Crystal; Space group; System; Theory; Defect formation energy [eV]
NbWMo2; P4/mmm; neutral H at an interstitial site, 32-atom cell, from the pure elements; DFT-PBEsol; 0.20